lautite (CuAsS), point defect P_S, 1 out of 8; r2SCAN+SOC; density of electronic states g(E) within roughly 0.4 eV on either side of the Fermi level: 0.148 states/eV per atom